alpha-quartz silicon(IV) oxide [No. 154], defect pair of the H interstitial and Si-site C, charge -1, atom: C with 1 H at 1.09 Å and 3 O at 1.40 to 1.41 Å, part of the defect by r²SCAN ΔSCF (remark: such values missed their lab check) => ΔEB(C 1s) relative to C_Si (q = 0) -3.92 eV, initial-state C 1s binding-energy shift with respect to the C_Si defect with charge 0 -3.92 eV, core-hole screening contribution to the C 1s binding-energy shift with respect to substitutional C_Si with charge 0 0.00 eV
pristine ruthenium (0001) substrate, C atom (bonded to O and 2 C, and to Ru of the surface; C-O 1.39 Å, C-C 1.47 to 1.52 Å, C-surface Ru 2.19 Å) of intact adsorbed hexafluoroacetylacetone (enol), areal coverage of 0.99 per square nanometer by PBEsol ΔSCF on r²SCAN+rVV10 geometries (remark: not checked against measurements) => core-level C 1s binding-energy shift (relative to C bonded to O and 2 C in gaseous Hhfac, 1.23, 1.43 and 1.54 Å from its heavy neighbours, after adding the adsorbate-free surface's work function) -3.80 eV